Formula & System & Theory & Remark & Dissociation energy at 0 K [eV] \\
\hline
gas-phase dissociation VPhCl3⁺ → VPhCl2⁺ (rearranged) + Cl & - & ωB97M-V//ωB97X-D3(BJ) & not checked against measurements & 2.78 \\
the gas-phase dissociation Te(tBu)Cl⁺ → Te(tBu)⁺ + Cl & - & ωB97M-V//ωB97X-D3(BJ) & not checked against measurements & 2.71 \\
the gas-phase dissociation Ta(NMe2)5⁺ → Ta(NMe2)4 + NMe2⁺ (rearranged) & - & ωB97M-V//ωB97X-D3(BJ) & not checked against measurements & 2.33 \\
gas-phase dissociation P(NEt2)2(OH)⁺ → P(NEt2)(OH) + NEt2⁺ (rearranged) & - & ωB97M-V//ωB97X-D3(BJ) & not checked against measurements & 1.11 \\
gas-phase dissociation TaO(OH)(OtBu)2⁻ (in loosely held pieces) → Ta(OH)(OtBu)2⁻ + O & - & ωB97M-V//ωB97X-D3(BJ) & not checked against measurements; the ion is at best metastable & 8.13 \\
gas-phase dissociation SbCl3(thf)⁻ (in loosely held pieces) → SbCl2(thf) + Cl⁻ & thf: tetrahydrofuran & ωB97M-V//ωB97X-D3(BJ) & not checked against measurements & 1.56 \\
gas-phase dissociation HfI(NMe2)3⁺ → HfI(NMe2)2 + NMe2⁺ (rearranged) & - & ωB97M-V//ωB97X-D3(BJ) & not checked against measurements & 2.52 \\
gas-phase dissociation Cr(CO)4(SMe2)⁻ → Cr(CO)3(SMe2)⁻ + CO & - & ωB97M-V//ωB97X-D3(BJ) & not checked against measurements; the double hybrid and the other functionals disagree & 1.90 \\
gas-phase dissociation PMe2(SMe)⁺ → PMe2 + SMe⁺ (rearranged) & - & ωB97M-V//ωB97X-D3(BJ) & not checked against measurements & 2.99 \\
gas-phase dissociation ScCl2(OSiMe3)⁻ → ScCl2 + OSiMe3⁻ & - & ωB97M-V//ωB97X-D3(BJ) & not checked against measurements; unsure, as CCSD(T) disagrees & 4.28 \\
gas-phase dissociation Mo(CO)(PMe3)⁻ → Mo(PMe3)⁻ (as loosely held pieces) + CO & - & ωB97M-V//ωB97X-D3(BJ) & not checked against measurements; a ground state's spin is unsure; spin-contaminated & 1.49 \\
gas-phase dissociation Pt(CO)2(NCMe)⁻ (in loosely held pieces) → Pt(CO)(NCMe)⁻ (rearranged) + CO & NCMe: acetonitrile & ωB97M-V//ωB97X-D3(BJ) & not checked against measurements; the ion may have a lower form & 1.06 \\